First-principles data

Within DFT (r2SCAN), BaLaZnNbO6 in P1 is found to have a largest thickness-shear coupling k² of 4.5 %, a max. e31,f (clamped film) of 1.17 C/m2 and a largest piezoelectric energy harvesting (PEH) figure of merit of 3.5 GPa.
AgIrTeO6 in P-31c (at T = 600 K) was studied in DFT (r2SCAN), where its median v_g (heat carriers, highest-κ direction) equals 2.0 km s⁻¹ and its median relaxation time τ of the heat carriers in the direction of maximum thermal conductivity equals 5.4 ps.